At the PBEsol level, Au2CoGeS4 (Pmn21) (spins ferromagnetic) shows a density of states within about 0.4 eV of the Fermi energy of 0.588 states/eV per atom, a spin polarization around the Fermi energy of -23.21 % and a maximum atom-resolved spin moment of 1.291 μB.

At the rev-vdW-DF2 level, Zr4GeSSe9 (Cm) shows a density of states within about 0.4 eV of the Fermi energy of 0.250 states/eV per atom.

According to OFR2, V3Nb3Ge2Si (P-62m) (spins ferromagnetic) has a density of states within about 0.4 eV of the Fermi energy of 0.562 states/eV per atom, a spin polarization around the Fermi energy of -8.90 % and a maximum atom-resolved spin moment of 1.232 μB.

At the HSE06 level, La12AlSn3 (P4/mmm) shows a density of states within about 0.4 eV of the Fermi energy of 0.931 states/eV per atom.

At the SOGGA level, ordered TiS0.5Se1.5 (Pmm2) (remark: doubtful: the average over energy may be far from the value at the Fermi level itself, and can even change the other way) shows a density of states within about 0.4 eV of the Fermi energy of 0.550 states/eV per atom.

At the AM05 level, Hf3Zr2VN6 (P3m1) (+2% biaxial strain in the (0001) plane, other dimensions held) shows a density of states within about 0.4 eV of the Fermi energy of 0.456 states/eV per atom.

According to TM, Ti4Ga2Sn5Ge (Cm) has a density of states within about 0.4 eV of the Fermi energy of 0.432 states/eV per atom.

At the r2SCAN+D4 level, In4SiS3 (Pmmm) shows a density of states within about 0.4 eV of the Fermi energy of 0.275 states/eV per atom.

At the r2SCAN level, Re3Fe7Ni2Pd2 (P4mm) (remark: doubtful) shows a density of states within about 0.4 eV of the Fermi energy of 0.853 states/eV per atom, a spin polarization around the Fermi energy of -41.54 % and a maximum atom-resolved spin moment of 3.032 μB.

At the r2SCAN level, Ni12AlBi3 (P4/mmm) shows a density of states within about 0.4 eV of the Fermi energy of 0.732 states/eV per atom, a VRH shear modulus G of 63.47 GPa, an E_Hill of 169.0 GPa, a C11 of 246.6 GPa, a C12 of 120.9 GPa and a C13 of 136.6 GPa.

According to rev-vdW-DF2, Ta3Mn8Zn (P3m1) has a density of states within about 0.4 eV of the Fermi energy of 1.172 states/eV per atom, a spin polarization around the Fermi energy of 0.81 % and a maximum atom-resolved spin moment of 0.378 μB.

At the r2SCAN level, Ba3RuFe2S9 (P-3m1) shows a density of states within about 0.4 eV of the Fermi energy of 0.523 states/eV per atom, a spin polarization around the Fermi energy of -38.11 % and a maximum atom-resolved spin moment of 3.250 μB.

According to PBEsol, SbFeO3 (Pnma) (remark: not the ground state) has a density of states within about 0.4 eV of the Fermi energy of 0.609 states/eV per atom, a spin polarization around the Fermi energy of -68.02 % and a maximum atom-resolved spin moment of 2.664 μB.

At the GFN1-xTB (tight binding) level, Nb2WMoSe8 (Pmm2) shows a density of states within about 0.4 eV of the Fermi energy of 0.563 states/eV per atom.

At the TASK level, germanium diphosphide (Pa-3) shows a density of states within about 0.4 eV of the Fermi energy of 0.187 states/eV per atom.

At the SOGGA level, Pt4Cu5Al3 (P3m1) shows a density of states within about 0.4 eV of the Fermi energy of 0.341 states/eV per atom.

At the r2SCAN level, UCo2Si2 (Fmmm) (+3% biaxial strain in the (001) plane, other dimensions held) shows a density of states within about 0.4 eV of the Fermi energy of 0.693 states/eV per atom, a spin polarization around the Fermi energy of 9.92 % and a maximum atom-resolved spin moment of 2.248 μB.

According to rVV10, Sn2Re2STe7 (P3m1) has a density of states within about 0.4 eV of the Fermi energy of 0.694 states/eV per atom.

At the PBEsol+SOC level, TaMnIrRh (I-4m2) shows a density of states within about 0.4 eV of the Fermi energy of 0.848 states/eV per atom, a maximum atom-resolved spin moment of 2.611 μB and a largest magnitude of the atomic orbital moment μ_L of 0.042 μB.

According to PBEsol, Pt2Ni2AgRu3 (I4mm) (remark: doubtful: it relaxed to a cell whose proportions differ from the given one's by over 8%) has a density of states within about 0.4 eV of the Fermi energy of 1.508 states/eV per atom.

At the LDA level, TaTiW2 (Fm-3m) shows a density of states within about 0.4 eV of the Fermi energy of 1.141 states/eV per atom.

At the WC level, CoNiSi4 (Pmmn) (+3% biaxial strain in the (100) plane) shows a density of states within about 0.4 eV of the Fermi energy of 0.220 states/eV per atom and a ⟨σ_∥⟩ (tension positive) of 8.286 GPa.

At the PBEsol level, Zr4GaB (P4/mcc) (on the lattice of Ta4GaB) (remark: doubtful: the average over energy may be far from the value at the Fermi level itself, and can even change the other way) shows a density of states within about 0.4 eV of the Fermi energy of 0.856 states/eV per atom.

According to r2SCAN, Hf4Co2NiIr (Pmm2) has a density of states within about 0.4 eV of the Fermi energy of 0.697 states/eV per atom.